Computed values

- tetragonal Pt$_{4}$Ni$_{5}$ (space group I4/mmm), (1 0 0) surface plane, 7.8 Å thick film: r2SCAN work function 4.7 eV
- BaZnGa (space group P-6m2), Si substituting for Ga, 1 in 8: r2SCAN density of states within about 0.4 eV of the Fermi level 0.723 states/eV per atom
- orthorhombic FeCo$_{3}$Pd$_{3}$ (space group Imm2), (1 0 0) surface plane, 4.0 Å thick film: PBEsol surface energy 2.3 J/m2
- TaIr (space group P4/mmm), neutral Ta-on-Ir antisite, 32-atom cell, Ta-rich: HSE06 (remark: doubtful: it includes the strain energy of another functional's geometry) formation energy 0.2 eV